Simulation summary

1. amorphous indium gallium zinc oxide with an atomic ratio of In:Ga:Zn = 3:2:1, O atom (bonded to 2 In and 1 Zn; 2.82 Å from the defect) at an O vacancy (charge 0; the missing O was bonded to 1 In, 1 Ga and 1 Zn; nearest metals Zn at 1.5 Å, Ga at 1.7 Å, In at 2.5 Å, In at 3.1 Å and Ga at 3.4 Å): r²SCAN (remark: such values missed their lab check; a learned potential made the glass) ¹⁷O quadrupole coupling C_Q (eQV_zz/h) 4.06 MHz, quadrupolar asymmetry parameter ηQ 0.79
2. tetragonal SrTiO₃ (space group I4/mcm), Au-on-Ti substitution, charge 0, spin 1/2, about C1 symmetry, nucleus: Au with 6 O at 1.98 to 2.15 Å, part of the defect and with the most spin: PBEsol on HSE06 geometries (remark: transition-metal guests' couplings missed their lab check; this charge is never the stable one; some of the distortion may be the host's own; the orbital term is left out, and may be large) A_iso(¹⁹⁷Au) -22.3 MHz, dipolar part T of the ¹⁹⁷Au hyperfine coupling (A∥ = a_iso + 2T) 18.1 MHz
3. hexagonal GaN, Ga vacancy complexed with a Mg-on-Ga substitution, N↑ − N↓ equivalent to 2 μB at q = 0 and 3 μB at q = -1, higher-lying local minimum at q = 0: r²SCAN (remark: may be a broken-symmetry spin state; the spin is unsure; this method missed its lab check) acceptor ionization energy (0/-) 0.42 eV, transition level ε(0/-) measured down from the CBM 1.94 eV
4. pristine copper (111) substrate, C atom (bonded to H, 2 C and Zr; one of 5 alike) of intact adsorbed ZrCp(NMe2)3, adsorption density 0.67 nm⁻²: r2SCAN ΔSCF on r2SCAN+rVV10 geometries (remark: not checked against measurements) initial-state part of the C 1s shift (relative to C bonded to H, 2 C and Zr in gaseous ZrCp(NMe2)3, after adding the adsorbate-free surface's work function) 1.80 eV